DFT results

Li_i in amorphous Si4O5N2, +1 charge state, Fermi level at the middle of the gap, averaged over supercells using the most stable site in each
functional: HSE06 on r²SCAN geometries
remark: not checked against measurements; a learned potential made the glass
solution energy (atomic Li reference): -3.03 eV

bare Mo(110), surface Mo atom (bonded to 10 Mo, and to C of the adsorbate; level with the adsorbate-free surface's top heavy atom) beside intact adsorbed imidazole, coverage 0.89 per nm²
functional: PBEsol ΔSCF on r²SCAN+rVV10 geometries
remark: its lab check passed, but had no case like this
Fermi-referenced Mo 3d5/2 XPS binding energy calibrated to a single measured peak: 227.65 eV
Mo 3d5/2 CLS relative to the substrate component: -0.25 eV

reaction Ru(tmm)(CO)3* + O* → Ru(tmm)(CO)2* + CO2* on Ru(10-15), tmm: trimethylenemethane
functional: RPBE//rev-vdW-DF2
remark: the path may rise further; only an estimate, as no saddle converged
ETS − EIS, with the reactants adsorbed separately as the initial state: 1.41 eV

4H-SiC (P63mc), yttrium replacing carbon, 4H structure, yttrium relaxes away from the quasi-cubic carbon site, net charge +2, 1 electron unpaired, 1 × 10^20 defects/cm^3, ignoring scattering by free carriers
functional: PBEsol (partly with r²SCAN force constants) + T-matrix and Boltzmann transport
remark: the same calculation in r2SCAN missed its lab check on dopants that give free carriers; the defect's scattering is probably a little low; leaves out scattering by the defect's spin or reorientation; from a small supercell, whose images affect the defect strongly
in-plane (⊥ c) lattice thermal conductivity at 300 K: 100 W/(m K)
c-axis lattice thermal conductivity κL at 300 K: 102 W/(m K)